First-principles data

r²SCAN gives Ag7Ga2Al2 (Imm2) a mean Bader charge (Ag) of -0.34 e, a mean Bader charge (Ga) of 0.17 e and a mean Bader charge (Al) of 1.01 e.
r²SCAN predicts that Cs3Ca2H7 (I4/mmm) has a mean Bader charge (Cs) of 0.76 e, a mean Bader charge (Ca) of 1.51 e and a mean Bader charge (H) of -0.76 e.
r²SCAN predicts that Ti2(PO4)2(SO4) (Cc) has a mean Bader charge (Ti) of 2.47 e, a mean Bader charge (P) of 3.92 e, a mean Bader charge (S) of 4.17 e and a mean Bader charge (O) of -1.41 e.
r²SCAN predicts that CaZrAs (P4/nmm) has a mean Bader charge (Ca) of 1.36 e, a mean Bader charge (Zr) of 0.59 e and a mean Bader charge (As) of -1.95 e.
r²SCAN+rVV10 predicts that Sr2SiSe4 (Ama2) has a mean Bader charge (Sr) of 1.53 e, a mean Bader charge (Si) of 2.22 e and a mean Bader charge (Se) of -1.32 e.
r²SCAN gives Nb2RhPt9 (P4/mmm) a mean Bader charge (Nb) of 1.72 e, a mean Bader charge (Rh) of 0.16 e and a mean Bader charge (Pt) of -0.40 e.
r²SCAN gives BaCuVS3 (Cmcm) a mean Bader charge (Ba) of 1.47 e, a mean Bader charge (Cu) of 0.50 e, a mean Bader charge (V) of 1.52 e and a mean Bader charge (S) of -1.16 e.
r²SCAN gives Nd2Fe12P7 (P-6) a mean Bader charge (Nd) of 1.47 e, a mean Bader charge (Fe) of 0.40 e and a mean Bader charge (P) of -1.10 e.
r²SCAN predicts that NdRuSi (P4/nmm) has a mean Bader charge (Nd) of 1.32 e, a mean Bader charge (Ru) of -1.01 e and a mean Bader charge (Si) of -0.31 e.
r²SCAN+rVV10 gives K2NaInBr4 (P2/m) a mean Bader charge (K) of 0.83 e, a mean Bader charge (Na) of 0.89 e, a mean Bader charge (In) of 0.70 e and a mean Bader charge (Br) of -0.82 e.
r²SCAN+U predicts that K3MgTi7O16 (P1) has a mean Bader charge (K) of 0.88 e, a mean Bader charge (Mg) of 1.76 e, a mean Bader charge (Ti) of 2.30 e and a mean Bader charge (O) of -1.28 e.
r²SCAN gives SrSc2(SeO3)4 (P-1) a mean Bader charge (Sr) of 1.73 e, a mean Bader charge (Sc) of 2.17 e, a mean Bader charge (Se) of 2.09 e and a mean Bader charge (O) of -1.20 e.